DFT results

r²SCAN+rVV10 on rescaled rev-vdW-DF2 geometries gives substitutional Sn at a lattice site 0.7 Å below the stepped Mo(321) surface (remark: the same calculation in rev-vdW-DF2 missed its lab check on pure metals; run without spin, though it may be magnetic) an energy to substitute tin for molybdenum, with solid α-tin and solid molybdenum as reservoirs of -1.58 eV and a segregation energy relative to the equivalent site 4.0 Å below the surface (negative if this site is favored) of -2.19 eV.